According to DFT-r2SCAN, Cs5K3S2Se2 (Cm) (-2.4% uniaxial strain along [100]) has an energy relative to the unstrained cell of 0.976 meV/atom and a uniaxial stress, positive in tension of -0.298 GPa.

According to PET-OMat-S+D3(BJ) (machine-learned potential), delafossite AgAlO2 (R-3m) (+1% biaxial strain in the (0001) plane, other dimensions held) has an energy relative to the unstrained cell of 2.521 meV/atom and a mean in-plane stress, positive in tension of 3.563 GPa.

According to DFT-PBEsol, Hg$_{2}$Cd$_{3}$S$_{4}$Se (R3m) (biaxially strained by +3% in the (0001) plane, cell otherwise fixed) has an energy relative to the unstrained cell of 17.88 meV/atom and a mean in-plane stress, positive in tension of 3.504 GPa.

According to PET-OMat-S (machine-learned potential), half-Heusler HfPdSn (-1.2% (111) biaxial strain) has an energy relative to the unstrained cell of 4.218 meV/atom and a mean in-plane stress, positive in tension of -2.711 GPa.

At the BEEF-vdW level, TiPtSSe3 (Pm) (+0.75% biaxial strain in the (100) plane) shows an energy relative to the unstrained cell of 0.951 meV/atom and a mean in-plane stress, positive in tension of 0.922 GPa.

At the SG4 level, tetragonal scheelite BiVO$_{4}$ (I4$_{1}$/a) (-2% (001) biaxial strain) shows an energy relative to the unstrained cell of 7.652 meV/atom and a mean in-plane stress, positive in tension of -4.737 GPa.

At the r²SCAN+rVV10 level, SnSb$_{2}$S$_{2}$Te$_{2}$ (R3m) (uniaxially strained by +2.4% along [1$\bar{1}$00]) shows an energy relative to the unstrained cell of 2.163 meV/atom and a uniaxial stress, positive in tension of 0.903 GPa.

According to DFT-PBEsol, ZnGeO3 (Amm2) (+2.4% uniaxial strain along [010]) has an energy relative to the unstrained cell of 4.998 meV/atom and a uniaxial stress, positive in tension of 4.739 GPa.

According to rev-vdW-DF2, CdI2-type HfSe$_{2}$ ([0001] axis strained by +1%, remaining dimensions unchanged) has an energy relative to the unstrained cell of 0.222 meV/atom and a uniaxial stress, positive in tension of 0.368 GPa.

According to LDA+U, zincblende ZnS (F$\bar{4}$3m) (-2% (110) biaxial strain) has an energy relative to the unstrained cell of 7.738 meV/atom and a mean in-plane stress, positive in tension of -3.319 GPa.

According to SCAN, zinc-blende ZnSe (F-43m) (+1% uniaxial strain along [110], other dimensions held) has an energy relative to the unstrained cell of 0.327 meV/atom and a uniaxial stress, positive in tension of 1.124 GPa.

At the DFT-PBEsol level, SrAl$_{4}$O$_{7}$ (C2/c) (-1% (001) biaxial strain) shows an energy relative to the unstrained cell of 1.659 meV/atom and a mean in-plane stress, positive in tension of -2.059 GPa.

At the MS0 level, CsBrF$_{2}$ (R$\bar{3}$m) (biaxially strained by +1.5% in the (0001) plane, cell otherwise fixed) shows an energy relative to the unstrained cell of 0.365 meV/atom and a mean in-plane stress, positive in tension of 0.456 GPa.

According to MACE-MPA-0 (machine-learned potential), GaAl2N3 (Imm2) (+1.5% uniaxial strain along [001]) has an energy relative to the unstrained cell of 1.286 meV/atom and a uniaxial stress, positive in tension of 2.537 GPa.

According to DFT-r2SCAN, ZnTiO$_{3}$ (Cmc2$_{1}$) (uniaxially strained by -1.5% along [010]) has an energy relative to the unstrained cell of 1.279 meV/atom and a uniaxial stress, positive in tension of -2.584 GPa.

At the SG4 level, stannite Cu2ZnGeSe4 (I-42m) (-3.6% uniaxial strain along [100]) shows an energy relative to the unstrained cell of 3.974 meV/atom and a uniaxial stress, positive in tension of -1.557 GPa.

At the DFT-PBEsol level, LaPbSbO$_{6}$ (P312) (+1% (11$\bar{2}$0) biaxial strain) shows an energy relative to the unstrained cell of 1.438 meV/atom and a mean in-plane stress, positive in tension of 1.542 GPa.

According to MACE-MPA-0 (machine-learned potential), Sc2HfInC (P4/mmm) (+0.5% uniaxial strain along [110]) has an energy relative to the unstrained cell of 0.287 meV/atom and a uniaxial stress, positive in tension of 0.984 GPa.

At the MACE-MPA-0 (machine-learned potential) level, Sc3Pt2Al (Immm) (-3% biaxial strain in the (001) plane, other dimensions held) shows an energy relative to the unstrained cell of 28.12 meV/atom and a mean in-plane stress, positive in tension of -8.467 GPa.

At the optB88-vdW level, CdLa$_{3}$O (Pm$\bar{3}$m) (uniaxially strained by +1% along [110]) shows an energy relative to the unstrained cell of 0.631 meV/atom and a uniaxial stress, positive in tension of 0.762 GPa.

According to DFT-r2SCAN, KLa2NbO6 (C2/m) (+3% biaxial strain in the (010) plane) has an energy relative to the unstrained cell of 16.35 meV/atom and a mean in-plane stress, positive in tension of 5.094 GPa.

According to PET-MAD-S 1.6+D3(BJ) (machine-learned potential), cubic HgTe (F$\bar{4}$3m) (-2.4% (001) biaxial strain) has an energy relative to the unstrained cell of 3.327 meV/atom and a mean in-plane stress, positive in tension of -0.719 GPa.

According to MACE-MPA-0 (machine-learned potential), HP3-SiS$_{2}$ (+1.6% (100) biaxial strain) has an energy relative to the unstrained cell of 2.460 meV/atom and a mean in-plane stress, positive in tension of 1.034 GPa.

According to PET-OMat-S (machine-learned potential), hcp Co ([1$\bar{1}$00] axis strained by +2%, remaining dimensions unchanged) has an energy relative to the unstrained cell of 3.825 meV/atom and a uniaxial stress, positive in tension of 5.604 GPa.

According to HSE12, Ge$_{4}$C (R3m) (+1% (0001) biaxial strain) has an energy relative to the unstrained cell of 2.392 meV/atom and a mean in-plane stress, positive in tension of 2.063 GPa.

According to vdW-DF3-opt1, InBPSb (R3m) ([0001] axis strained by -1.5%, remaining dimensions unchanged) has an energy relative to the unstrained cell of 2.889 meV/atom and a uniaxial stress, positive in tension of -2.775 GPa.

According to MACE-MPA-0 (machine-learned potential), Cs$_{2}$Sn$_{2}$Cl$_{5}$I (Amm2) (+1% (001) biaxial strain) has an energy relative to the unstrained cell of 1.006 meV/atom and a mean in-plane stress, positive in tension of 0.404 GPa.

At the DFT-r2SCAN level, ordered In$_{0.5}$Ga$_{0.5}$N (P3m1) (uniaxially strained by -1% along [0001]) shows an energy relative to the unstrained cell of 1.299 meV/atom and a uniaxial stress, positive in tension of -2.724 GPa.

According to DFT (LDA), MgCd$_{2}$S$_{2}$Te (P3m1) (+4.5% (0001) biaxial strain) has an energy relative to the unstrained cell of 28.68 meV/atom and a mean in-plane stress, positive in tension of 3.900 GPa.

According to DFT-PBEsol, LiAgGa2Te4 (I-4) (+2.4% uniaxial strain along [110]) has an energy relative to the unstrained cell of 2.052 meV/atom and a uniaxial stress, positive in tension of 0.920 GPa.

At the DFT-r2SCAN level, Al$_{3}$BN$_{2}$P$_{2}$ (P$\bar{4}$m2) (+2.4% (001) biaxial strain) shows an energy relative to the unstrained cell of 10.66 meV/atom and a mean in-plane stress, positive in tension of 5.388 GPa.

At the DFT-PBEsol level, ordered Sn$_{0.75}$Ge$_{0.25}$O$_{2}$ (P$\bar{4}$m2) (+2% (110) biaxial strain) shows an energy relative to the unstrained cell of 5.975 meV/atom and a mean in-plane stress, positive in tension of 3.669 GPa.